DFT results

1. tetragonal scheelite bismuth vanadate, Mg(Bi) defect, 1/4 substitution: PBEsol lattice parameter a 5.039 angstrom, cell parameter along the c axis 11.26 angstrom, mean dopant-site bond length (CN = 8) 2.331 angstrom, relative change in volume per atom -5.368 %
2. ordered Sn0.25Ge0.75 in P3m1, No. 156, neutral V(Ge) defect (next to 4 Ge), 36-atom supercell: r²SCAN average DOS within approximately ±0.4 eV of the Fermi level 0.169 states/eV per atom
3. Ti2CuAl in Pmmm, (110) surface, 4.7 Å film: PBEsol work function φ 4.34 eV
4. 4H-silicon carbide in P6_3mc, No. 186, (10-10) surface, 8.0-Å-thick slab passivated with hydrogen: HSE06 calculated energy band gap 3.77 eV; vs lab value: bulk SiC (4H, P63mc): band gap = 3.27 eV
5. Na6SiTe in P-6m2, No. 187, (11-20) surface, film thickness 8.0 Å: PBE calculated energy band gap 0.00 eV
6. zinc-blende indium antimonide, (110) surface, film thickness 9.3 Å: r²SCAN IP 4.80 eV; vs lab value: ionisation energy = 4.84 eV (single crystal, (110) face, 1x1 surface)
7. Co4HfZrSi4 in Cmmm: WC E_f -0.83 eV atom⁻¹
8. scandium bismuth iron oxide (ScBi2FeO6) in R3, No. 146: PBE (remark: not the ground state; doubtful: it includes the strain energy of another functional's geometry) E_f -1.77 eV atom⁻¹
9. WMoSi4 in Cmmm, (010) surface, 11.7 Å film: LDA work function φ 4.67 eV
10. Pb3GeSSe2Te, sheet: PBE E_f -0.37 eV atom⁻¹
11. TaNbO5 in Cm, (010) surface, 9.6 Å film: PBEsol electron affinity χ 4.09 eV
12. HgCd2STe2 in P3m1, No. 156, I(Te) defect (next to 1 Cd and 3 Hg), 1/8 substitution: PBE (remark: doubtful) substitutional energy 0.01 eV
13. B19 Mg0.5Cd0.5, (110) surface, film thickness 5.5 Å: LDA (remark: doubtful) average DOS within approximately ±0.2 eV of the Fermi level 0.405 states/eV per atom
14. tungsten iridium oxide (WIrO4) in Cmmm, No. 65: MACE-MPA-0 (machine-learned potential) (remark: doubtful: it relaxed to a cell whose proportions differ from the given one's by over 8%) volume per atom 11.7 Å^3/atom
15. silica in I-4, No. 82, (110) surface, film thickness 12.5 Å: PBE electron affinity χ 4.40 eV; vs lab value: SiO2 (phase not stated): electron affinity = 0.9 eV
16. β-silver telluride in P2_1/c, No. 14, (010) surface, film thickness 8.8 Å: r²SCAN (remark: doubtful: it includes the strain energy of another functional's geometry) γ_surf 0.28 J m-2